First-principles data

BaPb2 [P-3m1] / DFT (PBEsol) / volume 36.4 Å³/atom
YFeB [P4/nmm] / r²SCAN+rVV10 / computed band gap 0.00 eV
IrPS [P213] / DFT (PBEsol) / volume 14.9 Å³/atom
MoB3 [C2/m] / DFT (PBEsol) / volume 8.4 Å³/atom
cubic BaSrSi [F-43m, #216] / DFT (PBEsol) / volume 38.4 Å³/atom
KReCl6 [R-3] / PET-OMat-S (machine-learned potential) (remark: doubtful: it relaxed to a cell whose proportions differ from the given one's by over 8%) / energy of formation -1.17 eV/atom
tetragonal CsSrSb [P4/nmm, #129] / optB88-vdW (remark: doubtful) / hole mass (harmonic mean over directions) 0.974 m_e
tetragonal YScAs2O8 [I-4m2, #119] / hybrid DFT (HSE06) / volume 12.3 Å³/atom
cubic ScRuNiGa [F-43m, #216] / DFT (r2SCAN) / energy of formation -0.57 eV/atom
rhombohedral In4PAsSb2 [R3m, #160] / DFT (r2SCAN) / energy of formation -0.27 eV/atom
orthorhombic MgCd4S2Se3 [Imm2, #44] / DFT (r2SCAN) / mean electron mass 0.15 m_e
AgNCO [Cmcm], +1% biaxial strain in the (100) plane / HSE06+D3 (remark: doubtful: it relaxed to a cell whose proportions differ from the given one's by over 8%; without LO-TO splitting) / top optical phonon 2290 cm-1
monoclinic Ca5Te3SSe [Cm, #8] / DFT (r2SCAN) / energy of formation -2.08 eV/atom
hexagonal YTlSe2 [P63/mmc, #194] / DFT (r2SCAN) / lattice constant a 4.159 Å / lattice constant c 15.56 Å / density 6.430 g/cm³ / mean distance to the nearest neighbour 2.990 Å; vs experiment: YTlSe2 (monoclinic): density = 6.34 g/cm³ (X-ray)
monoclinic CuAgHgSnSe2Te2 [C2, #5] / hybrid DFT (HSE06) / volume 29.3 Å³/atom
cubic Au3TaSe4 [P-43m, #215] / DFT (PBEsol) / computed smallest direct gap 0.824 eV